Formula	Case	Method	Remark	Isotropic hyperfine parameter a for ¹⁷O [MHz]	A_dip(¹⁷O) (A∥ = A_iso + 2A_dip) [MHz]	¹⁷O quadrupole coupling constant [MHz]	Integrated spin magnetization in the atom's Voronoi volume [electrons]
alpha-quartz silica	Si-site Re, charge -1, spin 2, about C2 symmetry, nucleus: O with 2 Si at 1.59 to 1.62 Å, 3.55 Å from the atom with the most spin, mean of 2 alike	DD-PBE0 on HSE06 geometries	the ground state is unsure	-0.49	-0.23	-5.85	0.005